DFT results

PBEsol ΔSCF on r²SCAN+rVV10 geometries gives a surface Ru atom (bonded to H and 9 Ru, and to Si of the adsorbate; 1.2 Å below the adsorbate-free surface's top heavy atom) beside intact adsorbed SiH3(NEt2) on Ru(0001) surface with a 1/4 ML p(2×2) oxygen adlayer in hcp hollow sites (coverage 0.99 × 10¹⁴ cm⁻²) (remark: its lab check passed, but had no case like this; at best metastable, as a reacted form is lower) a binding energy of the Ru 3d5/2 photoemission line (zero at the Fermi level, calibrated using one measured line) of 279.62 eV and a Ru 3d5/2 chemical shift referenced to the substrate's own Ru 3d5/2 line of -0.37 eV.